First-principles data

## RuCo3 [#187]
PBEsol results
a-axis length: 2.552 angstrom
c-axis length: 7.953 angstrom
calculated density: 10.29 g/cm³
average distance from each atom to its closest neighbor: 2.450 angstrom
closest atom–atom distance: 2.426 angstrom

## Cd3Hg3S2Te4 [#6], P-on-Te substitution (P_{Te}) (site 3 of 4), 1 out of 8
r²SCAN results
substitution energy: 1.3 eV

## VMoSb4 [#8], Bi-on-Sb substitution (Bi_{Sb}) (next to 2 Mo, 3 Sb and 1 V), 1 out of 24
PBEsol results
substitution energy: 0.7 eV

## MgRuCoSi [#216], (1 1 0) surface plane, film 6.2 angstroms in thickness
r²SCAN+rVV10 results
density of electronic states g(E) within roughly 0.2 eV on either side of the Fermi level: 0.797 states/eV per atom

## Ba3La4O9 [#146], Br-on-O substitution (Br_{O}) (site 3 of 3), 1 out of 18
HSE06 results
substitution energy: 3.0 eV

## BaCuBSe3 [#12], (1 0 0) surface plane, film 5.1 angstroms in thickness
rev-vdW-DF2 results
calculated smallest valence-to-conduction band gap at the same k-point: 0.924 eV

## Mg2Hg3Zn2SbTe6 [#1], closely spaced dopants
r²SCAN results
calculated ε(lowest unoccupied) − ε(highest occupied): 0.000 eV

## TaWC [P-3m1]
MN12-SX results
density of electronic states g(E) within roughly 0.4 eV on either side of the Fermi level: 0.269 states/eV per atom

## Sr2AuGe3 [#69], Zn-on-Au substitution (Zn_{Au}), 1 out of 4
r²SCAN results
density of electronic states g(E) within roughly 0.4 eV on either side of the Fermi level: 0.239 states/eV per atom

## rocksalt CrN, Ga-on-Cr substitution (Ga_{Cr}), 1 out of 16
r²SCAN results
remark: not the ground state; doubtful
total spin magnetic moment of the cell: 44.43 μ_B

## Ni2Ag2Cu2Al9 [#156], neutral Al vacancy (V_{Al}) (site 6 of 9), 45-atom cell, μi = μi(pure element)
optPBE-vdW results
remark: doubtful: it includes the strain energy of another functional's geometry
formation energy: 1.1 eV

## ordered Zn0.25Cd0.75S0.25Se0.5Te0.25 [#38]
PBEsol results
volume: 27 Å3/atom

## delafossite AgInO2 [#166], Ca-on-Ag substitution (Ca_{Ag}), 1 out of 7
HSE06 results
remark: doubtful: it includes the strain energy of another functional's geometry
substitution energy: -2.8 eV

## HfNi2As2 [#164], (11-20) surface plane, film 5.9 angstroms in thickness
PBEsol results
E_surf: 1.5 J/m2

## Hf4ZrN4 [I4/m], neutral N vacancy, 36-atom cell, from the pure elements
PBEsol results
formation energy: 3.8 eV

## MgBeSe2 [#8], As-on-Se substitution (As_{Se}) (next to 1 Be), 1 out of 24
HSE06 results
substitution energy: 2.7 eV

## Pt2PdNi6 [#136], (1 0 0) surface plane, film 7.7 angstroms in thickness
r²SCAN results
density of electronic states g(E) within roughly 0.2 eV on either side of the Fermi level: 0.858 states/eV per atom
spin polarization around the Fermi energy: -69.29 %
largest atomic spin magnetic moment: 1.075 μ_B

## BaNiAuP [#129]
HISS results
calculated E_gap: 0.0 eV

## Zn3Se2Te [I-4m2], (100) surface, 6.1 Å film
PBEsol results
IP: 5.3 eV

## VWAl [#156]
PBEsol results
single-crystal elastic constant C13: 106.8 GPa
single-crystal elastic constant C33: 403.5 GPa
single-crystal elastic constant C44: 77.19 GPa
Poisson's ratio from the Hill-averaged bulk and shear moduli: 0.310
speed of sound (longitudinal, polycrystalline): 5.730 km/s
isotropic aggregate VS: 3.008 km/s

## Zr6Al2P [#189], neutral Zr vacancy (V_{Zr}) (11-fold site), 27-atom cell, μi = μi(pure element)
r²SCAN+D3(BJ) results
formation energy: 3.4 eV

## Ba2ZnNAs [#11]
PET-MAD-S 1.6 (machine-learned potential) results
frequency of the lowest Γ-point optical mode (negative values denote imaginary frequencies): 58.20 cm⁻¹

## MgTi5N6 [#12], Bi-on-Ti substitution (Bi_{Ti}) (site 1 of 3), 1 out of 15
HSE06 results
density of electronic states g(E) within roughly 0.4 eV on either side of the Fermi level: 0.180 states/eV per atom

## La2Pt3Sn [#194], neutral Pt-on-Sn antisite (Pt_{Sn}), 36-atom cell, μi = μi(pure element)
PET-MAD-S 1.6 (machine-learned potential) results
formation energy: 0.0 eV